First-principles data

- hexagonal Pd2Si (palladium silicide) [P-62m], solute Co atoms, rich limits set by the pure elements or spontaneous vacancies, ignoring other compounds: optB86b-vdW on r2SCAN geometries (remark: not checked against measurements; this route is in doubt) equilibrium activation energy of diffusion as an interstitial, from its most stable site (Pd-rich) 2.23 eV, equilibrium activation energy of diffusion as an interstitial, from its most stable site (Si-rich) 3.17 eV
- hexagonal MoC (molybdenum monocarbide) [P-6m2], solute Cr atoms, rich limits set by the pure elements or spontaneous vacancies, ignoring other compounds: PBEsol on r2SCAN geometries (remark: not checked against measurements) equilibrium activation energy of diffusion as an interstitial, from its most stable site (Mo-rich) 7.27 eV, equilibrium activation energy of diffusion as an interstitial, from its most stable site (C-rich) 7.72 eV
- orthorhombic IrSi (iridium monosilicide) [Pnma], solute In atoms, rich limits set by the pure elements or spontaneous vacancies, ignoring other compounds: r2SCAN (remark: not checked against measurements) equilibrium activation energy of diffusion as an interstitial, from its most stable site (Ir-rich) 4.59 eV, equilibrium activation energy of diffusion as an interstitial, from its most stable site (Si-rich) 4.68 eV
- Ti [P63/mmc], dissolved Li: optB86b-vdW on r2SCAN geometries (remark: the same calculation in r2SCAN missed its lab check; this route is in doubt) equilibrium activation energy of diffusion as an interstitial, from its most stable site 2.01 eV
- trigonal Nb2N (diniobium nitride) [P-31m], solute In atoms, rich limits set by the pure elements or spontaneous vacancies, ignoring other compounds: optB86b-vdW on r2SCAN geometries (remark: not checked against measurements; a lower, disordered structure isn't counted; this route is in doubt) equilibrium activation energy of diffusion as an interstitial, from its most stable site (Nb-rich) 5.98 eV, equilibrium activation energy of diffusion as an interstitial, from its most stable site (N-rich) 7.56 eV
- orthorhombic TiSi (titanium monosilicide) [Pnma], solute Sb atoms, rich limits set by the pure elements or spontaneous vacancies, ignoring other compounds: r2SCAN (remark: not checked against measurements) equilibrium activation energy of diffusion as an interstitial, from its most stable site (Ti-rich) 7.86 eV, equilibrium activation energy of diffusion as an interstitial, from its most stable site (Si-rich) 6.25 eV
- cubic Ta (tantalum metal) [Im-3m], solute Rh atoms: PBEsol on r2SCAN geometries (remark: the same calculation in r2SCAN missed its lab check) equilibrium activation energy of diffusion as an interstitial, from its most stable site 4.43 eV
- hexagonal TaSi2 (tantalum disilicide) [P6_222], solute Fe atoms, rich limits set by the pure elements or spontaneous vacancies, ignoring other compounds: RPBE on r2SCAN geometries (remark: not checked against measurements) equilibrium activation energy of diffusion as an interstitial, from its most stable site (Ta-rich) 3.68 eV, equilibrium activation energy of diffusion as an interstitial, from its most stable site (Si-rich) 3.69 eV
- orthorhombic ZrSi2 (zirconium disilicide) [Cmcm], solute Ir atoms, rich limits set by the pure elements or spontaneous vacancies, ignoring other compounds: r2SCAN (remark: not checked against measurements) equilibrium activation energy of diffusion as an interstitial, from its most stable site (Zr-rich) 3.39 eV, equilibrium activation energy of diffusion as an interstitial, from its most stable site (Si-rich) 3.39 eV
- cubic Ni3Si (trinickel silicide) [Pm-3m], solute Be atoms, rich limits set by the pure elements or spontaneous vacancies, ignoring other compounds: r2SCAN (remark: not checked against measurements) equilibrium activation energy of diffusion as an interstitial, from its most stable site (Ni-rich) 3.71 eV, equilibrium activation energy of diffusion as an interstitial, from its most stable site (Si-rich) 3.97 eV